{"compound": "Bi₂ScAlO₆", "space_group": "P4/mmm", "system": "pressure: 4 GPa", "method": "PW91", "calculated band gap [eV]": 0.88}
{"compound": "HfMoN2", "space_group": "Pnnm", "system": "+1% uniaxial strain along [010]", "method": "DFT-PBE", "calculated band gap [eV]": 0.00}
{"compound": "LuSi₂TaO₈", "space_group": "I4̄m2", "method": "DFT (LDA)", "calculated band gap [eV]": 3.55}
{"compound": "ZrSnS₄", "space_group": "P3̄m1", "system": "constrained to the ZrSnSe₄ lattice", "method": "hybrid DFT (HSE06)", "calculated band gap [eV]": 1.89}